Calculated properties

1. elementary step SiH3Cl* → SiH3* + Cl* on RuSi(110) (CsCl structure, Ru/Si termination) precovered with 14.4 Si nm⁻², simulation cell of 0.97 nm² in the surface plane: optB88-vdW//rev-vdW-DF2 (remark: the same calculation in rev-vdW-DF2 missed its lab check on clean surfaces' barriers) reaction barrier measured from the adsorbed reactant 0.90 eV, E_a,app (from the gas-phase reactant) 0.51 eV
2. cleavage of the Si–O bond in Si(OH)3-OH by aqueous NH3, 1 M etchant, 3 more waters treated explicitly, associative channel: LC-ωPBE-D3(BJ)/SMD//B3LYP-D4 (remark: this method missed its lab check) relative Gibbs energy of the post-reaction complex (25 °C, separated reactants as zero) 80.3 kJ/mol
3. amorphous In-Ga oxide (In:Ga = 3:1), O atom (bonded to 1 In and 2 Ga; 2.49 Å from the defect) at an O vacancy (charge +2; the missing O was bonded to 2 In and 2 Ga; nearest metals Ga at 2.3 Å, In at 2.3 Å, Ga at 2.4 Å, In at 2.6 Å and Ga at 3.4 Å): LAK on r2SCAN geometries (remark: such values missed their lab check; a learned potential made the glass; includes a lasting rearrangement of the glass; the sign means little, as η is near 1) ¹⁷O QCC (C_Q) -3.89 MHz
4. bare Ir(111), band of the antisymmetric C-H stretch of CH3 bonded to C (4 modes per cell) at the reacting site before the step ZnEt* → Zn* + Et* (earlier: ZnEt2 dissociates at its bond to Et), 1.0 nm² cell: rev-vdW-DF2 (remark: not checked against measurements) absolute IR intensity A per cell (E-field perpendicular to the surface) 21 km/mol
5. one additional Br atom incorporated in an amorphous W2N matrix, in one cell, at the most stable site, with nearby atoms W 2.47, W 2.57, W 2.72, N 2.81, W 3.11 Å away: r2SCAN (remark: a most stable site has a host atom moved to another place, and a lower one may have been missed; a learned potential made the glass) Bader charge on Br -0.52 e, approximate partial molar volume of bromine (per atom) 11.4 Å3, greatest distance moved by a host atom (one of the nitrogen atoms) 2.66 Å
6. amorphous In-Ga-Zn oxide (In:Ga:Zn = 3:2:1), O atom (bonded to 2 In and 1 Ga at 2.00 to 2.18 Å), defect-free, quenched sample 8: HSE06 on r2SCAN geometries (remark: such values missed their lab check; a learned potential made the glass) ¹⁷O QCC (C_Q) 5.18 MHz
7. hexagonal La2O3 (space group P-3m1), Ge on La's site, charge -3, atom: Ge with 2 O at 2.00 to 2.09 Å and 2 La at 3.15 to 3.24 Å, part of the defect: r2SCAN ground-state Bader charge of Ge 0.23 e
8. fluorinated α-Al2O3(0001), with 5.1 terminal F and 5.1 bridging F per nm², etch step *AlF + *O + HF(g) + H2O(g) → *AlF-F + *O-H + H2O(g), where F is shared with Al (HF splitting its H-F bond over AlF and O, with H2O as the proton's relay), at a site with one Al that starts bonded to O at 1.78, O at 1.80, O at 1.88, O at 1.92, O at 1.97 and F at 1.89 Å, 1.37 nm² cell: r2SCAN+rVV10 vacuum-aligned HOMO level of the starting slab -10.29 eV, vacuum-referenced lowest unoccupied eigenvalue of the slab prior to the step -3.76 eV
9. the gas-phase ion-pair formation e⁻ + Hf(SiH3)(NMe2)3 → Hf(NMe2)3⁺ + SiH3⁻ + e⁻: r2SCAN-D4//ωB97X-D3(BJ) (remark: not checked against measurements) 0 K thermochemical limit for the reaction 6.92 eV
10. amorphous In-Ga-O with In:Ga = 1:1, In atom (bonded to 6 O; 3.91 Å from the defect) at an O vacancy (charge 0; the missing O was bonded to 3 In and 1 Ga; nearest metals In at 1.7 Å, Ga at 1.8 Å, In at 2.2 Å, In at 2.6 Å and Ga at 3.0 Å): HSE06 on r2SCAN geometries (remark: such values missed their lab check, which had only other elements; a learned potential made the glass) QCC C_Q for In-115 260 MHz
11. V_O with added N near the a-SiO2/a-InGaZnO4 interface, in the amorphous InGaZnO4, 1.3 Å away from interface 1: TASK (remark: one site in one model; a metastable level in HSE06; the glass itself may hold the carrier; the passivant doesn't stay bonded at the defect; includes a wider rearrangement of the stack; an unsure charge correction; the same calculation in HSE06 missed its lab check) +5/+4 CTL referenced to the VBM of amorphous InGaZnO4 0.84 eV
12. a-SiCN:H with 21 at.% H (modeled as Si46N32C26H28), reaction Si-N + H2 → Si-H + H-N of one molecule with one Si-N bond, 3 typical bonds, averaged: rev-vdW-DF2 on r2SCAN+rVV10 geometries (remark: barely checked against measurements; the glass is a bond-switching model; this glass's gap and easiest reactions may be those of defects; probably about 0.2 eV too low, to judge by coupled cluster on molecules; many such bonds gave no path; at some sites the attacked bond doesn't fully break) transition-state energy relative to the gas-phase molecule and pristine glass 2.42 eV, barrier height from the molecule's lowest-energy configuration adjacent to the bond 1.54 eV
13. cyclo[CCCHCHCH]* ⟶ CHCHCHCC* on HfN(100) with mixed Hf/N termination: harmonic transition-state theory on RPBE//rev-vdW-DF2 (remark: the saddle has no imaginary mode on a rigid slab; the barrier may be too low, as DFT didn't follow the whole path) log10(k_f/s⁻¹) at 200 °C 0.1, log10(k_f/s⁻¹) at 300 °C 2.4, log10(k_f/s⁻¹) at 400 °C 4.1, log10(k_−1/s⁻¹), reverse step, T = 300 °C 4.6
14. α-cristobalite SiO2(101) surface with 4.9 single silanol groups per nm², band of the bend of OH bonded to Hf and Si (one mode per cell) at the reacting site before the step O-HfCl3* + O → O-HfOCl2* + Cl (earlier: HfCl4 binds at O-H and loses Cl as HCl), lateral cell size 1.6 nm²: PBEsol (remark: not checked against measurements; rough, from few k-points) IR band intensity per simulation cell (sum over both field directions parallel to the surface) 120 km/mol
15. ScN (space group Fm-3m), sheared along [11-2] on (111), cell otherwise free to relax: r2SCAN (remark: past the first instability in r2SCAN) relative volume change at 10.5% shear strain 1.3 %, relative volume change at 14% shear strain 2.3 %, relative volume change at 17.5% shear strain 3.5 %, relative volume change at 21% shear strain 5.1 %, relative volume change at 24.5% shear strain 6.8 %, relative volume change at 28% shear strain 8.8 %
16. (Zn, Sb) co-doped anatase TiO2 (1 Zn_Ti + 2 Sb_Ti in 16 f.u.), most stable of the configurations tested, unstressed, C2 space group: PBEsol (remark: not checked against measurements) lowest optical phonon frequency at q = 0 (48-atom cell, no non-analytic correction) 64 cm^-1, highest Γ-point optical phonon frequency (48-atom cell, without LO-TO splitting) 838 cm^-1
17. one substitutional H in the first layer of Co(0001) in its ferromagnetic state, H at the vacancy edge, cost of creating the vacancy included: rev-vdW-DF2 (remark: metastable, as the impurity lies lower away from the site) H height above the topmost atoms of the clean surface 0.95 Å, shift of H from its lattice site 1.84 Å, r(H–nearest Co) 1.66 Å, Bader charge on H -0.26 e, change in slab magnetic moment Δμ -1.7 μB, maximum host-atom displacement 0.04 Å
18. wurtzite ZnO (space group P63mc), C on O's site, net spin 0 μB at charge +4 and 1 μB at charge +3: HISS (remark: the same atoms are lower as another defect; one charge is never the lowest (negative U); an unsure charge correction) mass-weighted atomic displacement between the relaxed +4 and +3 charge states 6.30 amu^½ Å, ΔR_max between charge states +4 and +3 0.38 Å
19. hydroxylated anatase TiO2(001), with 4.7 terminal OH per nm², O atom (in C4H11O3Ti; bonded to C and Ti, and to Ti of the surface) of the adsorbed product of the step O-Ti(OEt)3* + H2O → O-Ti(OH)(OEt)2* + EtOH (earlier: Ti(OEt)4 monomer binds at O-H and loses OEt as EtOH), coverage 0.78 per nm²: HSE06 ΔSCF on r2SCAN+rVV10 geometries (remark: its lab check passed, but had no case like this; the real surface's full reconstruction is left out; the product may have lower forms) O 1s binding energy (referenced to the vacuum level of the adsorbate-free surface, calibrated to one measured line) 537.07 eV, O 1s CLS relative to the substrate component 1.32 eV
20. the gas-phase protolysis TaCl5 + CH3CH2OH → Ta(CH3CH2O)Cl4 + HCl: ωB97M-V//ωB97X-D3(BJ) Eckart tunneling correction factor for the highest transition state at 100 °C 1, Eckart tunneling correction factor for the highest transition state at 200 °C 1, Eckart tunneling correction factor for the highest transition state at 300 °C 1, Eckart tunneling correction factor for the highest transition state at 400 °C 1
21. GaS (space group P63/mmc), isostructural with β-GaS, [0001] tensile strain under uniaxial stress conditions: r2SCAN+rVV10 (remark: the structure may change to another form before the highest stress; on a k-mesh that may miss the band edges) computed E_gap (tensile strain = 10%) 2.44 eV, computed E_gap (tensile strain = 12.5%) 2.52 eV
22. the reaction NH3* → NH2* + H* on Ru(0001) precovered with 1.9 (MeCp) per nm², 1.59 nm² cell: harmonic transition-state theory on r2SCAN+rVV10//rev-vdW-DF2 (remark: the same calculation in rev-vdW-DF2 missed its lab check on clean surfaces' barriers; any barrier to entering the layer is left out) log₁₀ of the reaction probability per gas-surface collision at 300 °C, without blocking by the layer -2.8
23. WSi2 (space group I4/mmm), Cd at an interstitial site (Cd_i): RPBE on r2SCAN geometries (remark: not checked against measurements; may not be converged with the cell's size; a lower, disordered structure isn't counted; it pushes an atom of Si off its site) solution energy of Cd relative to bulk Cd 8.02 eV
24. TiN (space group Fm-3m), suspended (100)-oriented film, 1.06 nm in thickness,, slab of 5 atomic layers, ordered N adlayer (5.6 atoms/nm²) on the top surface: PBEsol on rescaled r2SCAN geometries (remark: not checked against measurements) nitrogen adsorption energy ΔE_ads per adatom (referenced to ½ N2, negative if favorable, without zero-point correction) 1.11 eV